{"compound": "AlN(0001), with three F for every four top Al atoms", "system": "reaction Al* + F* + Hhfac(g) → Al(hfac)* + HF(g) at a top Al atom (originally bonded to 3 N and 3 F), surface unit cell of 1.33 nm²", "method": "ωB97M-V//r2SCAN+rVV10", "remark": "not checked against measurements; the polar slab has an unscreened field", "ΔE of ligand uptake [eV]": -1.69}
{"compound": "clean wurtzite ZnO(10-10) surface", "system": "reaction ZnCl2* + pyridine(g) → ZnCl2(py)* (py = pyridine) at a top Zn atom (originally bonded to 3 O), surface unit cell of 1.34 nm²", "method": "r2SCAN+rVV10", "remark": "not checked against measurements; a state may be metastable", "ΔE of ligand uptake [eV]": -1.32}
{"compound": "amorphous HfO2 (6.7 F nm⁻²)", "system": "reaction Hf(NH3)* + NH3(g) → Hf(NH3)2* at a top Hf atom (originally bonded to 5 F and 1 O), surface unit cell of 1.19 nm²", "method": "ωB97M-V//r2SCAN+rVV10", "remark": "not checked against measurements; a state may be metastable; one patch of a glass that a learned potential made; the surface is metastable, as it has a lower form", "ΔE of ligand uptake [eV]": -0.64}
{"compound": "InF3(01-12) slab", "system": "reaction InI2* + F* + HI(g) → InI3* + HF(g) at a top In atom (originally bonded to 6 F), surface unit cell of 1.17 nm²", "method": "HSE06-D3(BJ)//r2SCAN+rVV10", "remark": "not checked against measurements; a state may be metastable", "ΔE of ligand uptake [eV]": -0.01}
{"compound": "α-AlF3(01-12) at its fivefold site", "system": "reaction Al* + F* + HNMe2(g) → Al(NMe2)* + HF(g) at a top Al atom (originally bonded to 5 F), 1.92 nm² cell", "method": "r2SCAN+rVV10", "remark": "not checked against measurements; a state may be metastable", "ΔE of ligand uptake [eV]": 1.22}
{"compound": "F-terminated β-Ga2O3(010) (11.6 F/nm²)", "system": "reaction Ga* + F* + CH4(g) → Ga(CH3)* + HF(g) at a top Ga atom (originally bonded to 3 F and 2 O), surface unit cell of 1.37 nm²", "method": "RPBE//r2SCAN+rVV10", "remark": "not checked against measurements; the surface is metastable, as it has a lower form", "ΔE of ligand uptake [eV]": 0.57}
{"compound": "β-ZrF4(100) surface", "system": "reaction ZrBr2* + F* + SiBr4(g) → ZrBr3* + SiFBr3(g) at a top Zr atom (originally bonded to 6 F), surface unit cell of 1.54 nm²", "method": "r2SCAN+rVV10", "remark": "not checked against measurements; a state may be metastable", "ΔE of ligand uptake [eV]": 0.09}
{"compound": "fluorinated bixbyite In2O3(111) with 3.4 F/nm²", "system": "reaction InBr* + F* + SiBr4(g) → InBr2* + SiFBr3(g) at a top In atom (originally bonded to 3 O and 3 F), surface unit cell of 1.78 nm²", "method": "RPBE//r2SCAN+rVV10", "remark": "not checked against measurements; a state may be metastable", "ΔE of ligand uptake [eV]": -0.65}